crystal, space group, method, lightness (L*), CIELAB red-green coordinate a*, CIELAB b*, CIELAB chroma C*
AgPtSr₂Zn₆, C2/m, DFT-r2SCAN, 85, -1, 4, 4